Calculated properties

Formula; Symmetry; Theory; Remark; Result
rubidium neptunium fluoride Rb₂NpF₇; No. 15; r²SCAN+U; -; "magnitude of the Np spin magnetic moment with spin-orbit coupling 1.66 μ_B; net spin magnetisation including spin-orbit coupling 1.87 μB per formula unit"
K2Sc2TeS6; C2/m; r²SCAN+rVV10; -; "elastic constant C44 19.6 GPa; elastic constant C55 20.5 GPa; elastic constant C66 36.7 GPa; elastic constant C15 -8.5 GPa; elastic constant C25 8.5 GPa; elastic constant C35 -0.3 GPa"
sodium promethium chromium oxide NaPmCr₂O₈; No. 119; DFT-HSE06; 4f levels left out; calculated band-gap energy 3.6 eV
barium bismuth arsenide Ba₄BiAs₂; No. 122; r²SCAN+rVV10; -; "G-modulus 13.3 GPa; elastic modulus 35.0 GPa; transverse contraction ratio 0.31; ρ_calc 5.78 g cm⁻³; bulk modulus −V(∂P/∂V) 31.3 GPa; universal elastic anisotropy (A_U) 1.3"
Ca2Pd9Sn3; Cmcm; DFT-r2SCAN; -; "main component V_zz of the EFG tensor at Ca 1.22 ×10²¹ V/m²; asymmetry parameter of the electric field gradient at Ca 0.96; absolute value of the nuclear quadrupole coupling constant of calcium 1.20 MHz; position of the highest-frequency peak in the calcium NQR spectrum 0.232 MHz"
Li3Zr4F19; P-1; DFT-r2SCAN; -; "E_above_hull 21 meV/atom; atomization energy per atom 5.54 eV/atom; ρ_calc 3.61 g cm⁻³"
Cu2InGa2; P63/mmc; DFT-r2SCAN; -; "absolute value of the nuclear quadrupole coupling constant of indium 133 MHz; position of the highest-frequency peak in the indium NQR spectrum 22.2 MHz; main component V_zz of the EFG tensor at Ga -2.95 ×10²¹ V/m²; asymmetry parameter of the electric field gradient at Ga 0.00; absolute value of the nuclear quadrupole coupling constant of gallium 12.2 MHz; position of the highest-frequency peak in the gallium NQR spectrum 6.10 MHz"
AgGa₂O₂(AsO₄); No. 15; DFT-r2SCAN; -; "mean Bader atomic volume of silver 20.1 Å³; mean Bader atomic volume of gallium 8.1 Å³; mean Bader atomic volume of arsenic 7.8 Å³; mean Bader atomic volume of oxygen 14.9 Å³"
Cs₂VI₂Br₄; No. 139; r²SCAN+U+rVV10; -; E_form -1.3 eV/atom
holmium niobium oxide HoNbO₄; No. 15; DFT-r2SCAN; -; "elastic constant C44 57.8 GPa; elastic constant C55 89.9 GPa; elastic constant C66 57.9 GPa; elastic constant C15 27.0 GPa; elastic constant C25 -3.4 GPa; elastic constant C35 -26.7 GPa"
sodalite-type Cd₄Al₆O₁₂S; -; GW (G₀W₀@r²SCAN); -; calculated band-gap energy 5.4 eV
BaCa4Pd; P21/m; DFT-r2SCAN; -; "absolute value of the nuclear quadrupole coupling constant of palladium 93.4 MHz; position of the highest-frequency peak in the palladium NQR spectrum 27.4 MHz"